DFT results

Crystal, Symmetry, System, Method, Result
Y2HfN3, P-3m1, "(10-10)-oriented surface, film thickness 8.6 Å", DFT (r2SCAN), density of electronic states g(E) within roughly 0.2 eV on either side of the Fermi level 0.300 states/eV per atom
Fe2O3, R-3c, "(0001) surface, 6.6 Å film", DFT (PBEsol), density of electronic states g(E) within roughly 0.2 eV on either side of the Fermi level 0.805 states/eV per atom; max. atomic spin moment ms 3.356 μ_B
Ta3WMn2, P4/mmm, "(110) surface, 8.7 Å film", r2SCAN+rVV10, density of electronic states g(E) within roughly 0.2 eV on either side of the Fermi level 0.761 states/eV per atom
Cr2Pt6B, -, "(111) film, about 14 Å thick (on the ordered crystal's own axes), with V for the outermost Cr", DFT (PBEsol), density of electronic states g(E) within roughly 0.2 eV on either side of the Fermi level 0.888 states/eV per atom; degree of spin polarisation around EF 80.87 %; max. atomic spin moment ms 3.351 μ_B